Calculated properties

compound & space group & case & theory & remark & result \\
\hline
all-amorphous Al2O3-on-SiO2 stack & - & O atom (bonded to 2 Si at 1.60 to 1.61 Å with an angle of 150°; 2.4 Å from the defect's centre; 6.4 Å into the amorphous SiO2 from the other interface) at an O vacancy (charge 0; 5.9 Å into the amorphous SiO2 from the interface) in a stack & r²SCAN ΔSCF on HSE06 geometries & atoms' shifts narrowly missed their lab check; one small model of the interface & XPS binding-energy shift of O 1s from the same atom's defect-free value -0.27 eV \\
a-In–Ga–Zn–O with cation ratio In:Ga:Zn = 2:3:1 & - & O atom (neighbours Ga at 1.89 Å (which has 4 O), In at 2.08 Å (6 O), In at 2.12 Å (6 O); 3.74 Å from the defect) at interstitial H (charge -1; as H on metal; nearest metals Ga at 1.9 Å, Ga at 2.0 Å, In at 2.0 Å, Zn at 2.6 Å and In at 3.3 Å) & HSE06 ΔSCF on r²SCAN geometries & not checked against measurements; a learned potential made the glass; usually not the lowest form at this charge; without the cell's charged background, about 0.2 eV higher per unit of positive charge & XPS chemical shift ΔEb of the O 1s level relative to its mean in the defect-free film -0.04 eV \\
amorphous Ga-Zn-O with Ga:Zn = 1:1 & - & O atom (of a hydroxyl; neighbours Zn at 1.94 Å (which has 4 O), Zn at 2.05 Å (6 O); H at 0.975 Å; 0.97 Å from the defect) at interstitial H (charge -1; as a hydroxyl; nearest metals Zn at 2.2 Å, Zn at 2.5 Å, Ga at 2.7 Å, Ga at 2.8 Å and Ga at 3.0 Å) & HSE06 ΔSCF on r²SCAN geometries & a learned potential made the glass; metals trap two of the electrons; without the cell's charged background, about 0.2 eV higher per unit of positive charge & XPS chemical shift ΔEb of the O 1s level relative to its mean in the defect-free film 0.47 eV \\
hydroxylated rutile SnO2(110) slab, 4.7 terminal OH and 4.7 μ-OH per nm² & - & O atom (in HO2; bonded to H and O; accepting an H bond from O, donating an H bond to O) of the adsorbed product of the step OH* + H2O2 → OOH* + H2O, areal coverage of 0.78 per square nanometer & HSE06 ΔSCF on r²SCAN+rVV10 geometries & not checked against measurements; the product may have lower forms & O 1s CLS vs. gaseous H2O2 (O site bonded to H and O) -2.37 eV \\
all-amorphous HfO2-on-Al2O3 stack & - & O atom (bonded to 3 Al at 1.76 to 1.79 Å; 4.6 Å from the defect's centre; 3.4 Å into the amorphous Al2O3 from the interface) at an O vacancy (charge 0; 5.1 Å into the amorphous Al2O3 from the interface) in a stack & PBEsol ΔSCF on HSE06 geometries & atoms' shifts narrowly missed their lab check; one small model of the interface & O 1s BE shift (reference: mean peak position inside the amorphous Al2O3, defect absent) -0.18 eV; O 1s ΔBE (initial-state part, ref. mean BE inside a-Al2O3 without the defect) -0.46 eV; final-state shift ΔEFS(O 1s) vs. the mean line inside a-Al2O3 without the defect 0.28 eV \\
SiO2 on Si(001) & - & O atom (bonded to 2 Si at 1.61 to 1.65 Å with an angle of 153°; 3.5 Å from the defect's centre; 0.4 Å into the amorphous SiO2 from the interface) at a Si dangling bond (backed by three Si) (charge 0; spin moment 1 μB; 0.8 Å into the Si from the interface) in a stack & HSE06 ΔSCF & atoms' shifts narrowly missed their lab check; one small model of the interface; the mean of any spin-split line & XPS binding-energy shift of O 1s from the same atom's defect-free value 0.00 eV \\
(111)-oriented CoSi2 with a bare surface ending in the atomic planes Si, Co, Si & - & O atom (in Cl2OW; bonded to W, and to Si and Co of the surface) of reacted WOCl4 (split into Cl2OW (on Co and Si), Cl (on Si) and Cl (on Co and Si)), areal coverage of 0.91 per square nanometer & PBEsol ΔSCF on r²SCAN+rVV10 geometries & not checked against measurements; other products may be lower & O 1s BE shift (after adding the work function of the surface without adsorbates, reference: O attached to W in WOCl4 vapor) -2.66 eV \\
amorphous Ga-Zn-O with Ga:Zn = 1:5 & - & O atom (neighbours Zn at 1.97 Å (which has 4 O), Zn at 1.97 Å (5 O), Zn at 1.98 Å (4 O), Zn at 2.05 Å (5 O); 2.53 Å from the defect) at interstitial H (charge -1; as H on metal; nearest metals Zn at 1.6 Å, Zn at 1.7 Å, Zn at 2.7 Å, Zn at 2.9 Å and Zn at 3.0 Å) & HSE06 ΔSCF on r²SCAN geometries & not checked against measurements; a learned potential made the glass; usually not the lowest form at this charge; includes a lasting rearrangement of the glass; without the cell's charged background, about 0.2 eV higher per unit of positive charge & XPS chemical shift ΔEb of the O 1s level relative to its mean in the defect-free film -1.03 eV \\
amorphous SiO2 slab with 2.1 –OSiMe3/nm² and 2.1 OH/nm² on its surface & - & O atom (in O3; bonded to O, and to C of the surface) of reacted O3 (turned into CH3O3 (with CH3 from the slab, on Si)), areal coverage of 0.69 per square nanometer & HSE06 ΔSCF on r²SCAN+rVV10 geometries & not checked against measurements; one small patch, and a learned potential made the glass; the surface is metastable, as it has a lower form; other products may be lower & O 1s core-level shift with respect to O bound to another O in gaseous O3 -2.89 eV \\
ordered Hf0.5Zr0.5O2 & Pc, No. 7 & La_Zr–Ga_Hf complex, polar orthorhombic phase, Hf and Zr in alternate (001) planes, charge -2, atom: O with 1 Ga at 1.88 Å, 1 Zr at 2.05 Å and 1 La at 2.27 Å, 1.9 Å from the defect & PBEsol ΔSCF on r²SCAN geometries & such values missed their lab check & O 1s binding energy shift with respect to the corresponding site in the pristine bulk -0.57 eV; O 1s core-level shift with respect to the site-averaged pristine bulk value -0.79 eV \\
SiO2 on InGaZnO4 (both amorphous, model 2) & - & O atom (bonded to 1 H at 0.96 Å, 1 Ga at 2.05 Å and 1 In at 2.07 Å; bonded to the added H; 0.9 Å into the amorphous InGaZnO4 from the interface) at interstitial H (charge +1; 0.6 Å into the amorphous InGaZnO4 from the interface) in a stack & r²SCAN ΔSCF on HSE06 geometries & atoms' shifts narrowly missed their lab check; one small model of the interface; atoms move off their sites & XPS binding-energy shift of O 1s from the same atom's defect-free value 1.73 eV \\
a-In–Ga–Zn–O with cation ratio In:Ga:Zn = 10:1:1 & - & O atom (neighbours Ga at 1.88 Å (which has 3 O), In at 2.10 Å (5 O), In at 2.14 Å (5 O); 2.59 Å from the defect) at an O vacancy with one H 2.7 Å away (charge -1; as H on metal; the missing O was bonded to 3 In; the metals nearest to the vacant site are Ga at 1.6 Å, In at 2.1 Å, In at 2.1 Å, In at 2.2 Å and In at 3.9 Å) & r²SCAN ΔSCF & not checked against measurements; a learned potential made the glass; it may ionize in a larger cell; metals trap two of the electrons, and in HSE06 such forms are almost never as stable as charge +1; without the cell's charged background, about 0.2 eV higher per unit of positive charge & XPS chemical shift ΔEb of the O 1s level relative to its mean in the defect-free film -0.40 eV \\
C-type yttrium sesquioxide & - & V_Y–Hf_Y complex, charge -2, on the Y site with 6 O at 2.28 Å and the Y site with 6 O at 2.25 to 2.33 Å, atom: O with 3 Y at 2.13 to 2.24 Å, 2.6 Å from the defect & r²SCAN ΔSCF & such values missed their lab check & O 1s core-level binding energy shift from the defect-free crystal -1.27 eV; initial-state contribution to the O 1s core-level shift relative to the perfect crystal -1.25 eV; core-hole screening component of the oxygen 1s XPS chemical shift vs. the defect-free crystal -0.02 eV \\
all-amorphous HfO2-on-In2O3 stack & - & O atom (bonded to 1 H at 0.98 Å and 2 In at 2.15 to 2.18 Å; bonded to the added H; 5.6 Å into the amorphous In2O3 from the interface) at Al on In's site with added H (charge +3; 4.1 Å into the amorphous In2O3 from the interface) in a stack & r²SCAN ΔSCF on HSE06 geometries & atoms' shifts narrowly missed their lab check; one small model of the interface; includes a wider rearrangement of the stack & O 1s BE shift (reference: mean peak position inside the amorphous In2O3, defect absent) 2.13 eV \\
amorphous In-Zn-O with In:Zn = 1:1 & - & O atom (neighbours Zn at 1.92 Å (which has 4 O), In at 2.10 Å (5 O), In at 2.25 Å (7 O)), melt-quench model no. 7, without defects & HSE06 ΔSCF on r²SCAN geometries & not checked against measurements; a learned potential made the glass & XPS chemical shift ΔEb of the O 1s level relative to its mean in the defect-free film -0.29 eV \\
amorphous HfO2 on amorphous SiO2 & - & O atom (bonded to 1 O at 1.44 Å and 2 Hf at 2.14 Å; 2.5 Å from the defect's centre; 1.0 Å into the amorphous HfO2 from the interface) at interstitial O (charge 0; 0.7 Å into the amorphous SiO2 from the interface) in a stack & PBEsol ΔSCF on HSE06 geometries & atoms' shifts narrowly missed their lab check; one small model of the interface; includes a wider rearrangement of the stack; atoms move off their sites & O 1s BE shift (reference: mean peak position inside the amorphous HfO2, defect absent) 2.30 eV; O 1s ΔBE (initial-state part, ref. mean BE inside a-HfO2 without the defect) 2.08 eV; final-state shift ΔEFS(O 1s) vs. the mean line inside a-HfO2 without the defect 0.22 eV \\